{"compound": "HfZrFe7", "space_group": "Cm", "system": "1 + 1 superlattice", "method": "PBEsol", "mean distance from Zr to its 16 nearest neighbours [Å]": 2.873, "mean distance from Hf to its 16 nearest neighbours [Å]": 2.870}